Formula & System & Method & Result \\
\hline
CH$_3$CH$_2$CH adsorbate on the silicon-terminated (112) face of tetragonal-phase MoSi$_2$ & - & rev-vdW-DF2 & d$_{min}$(C–Si), adsorbate C to surface Si 1.92 Å; longest carbon-hydrogen bond length in the adsorbate 1.11 Å; d$_{max}$(C-C) within the adsorbate 1.53 Å \\
NiCp2 adsorbed on Ni/Si-terminated NiSi(111) precovered with 2.6 Si per nm² & 1.54 nm² surface supercell & rev-vdW-DF2 & d$_{min}$(C–Si), adsorbate C to surface Si 1.93 Å; longest nickel-carbon bond length in the adsorbate 2.15 Å; d$_{max}$(C-C) within the adsorbate 1.56 Å \\